Simulation summary

Compound, Functional, Rh-C distance in the transition state (breaking bond) [Å], Magnitude of the transition state's imaginary frequency (rigid slab) [cm-1], Net Bader charge on the adsorbate in the transition state [e], Zero-point correction to the forward barrier [eV]
Rh(CH2CHCH)(CO)2(ads) → Rh(CO)2(ads) + CH2CHCH(ads) on Rh(100), rev-vdW-DF2, 2.65, 85, -0.57, -0.02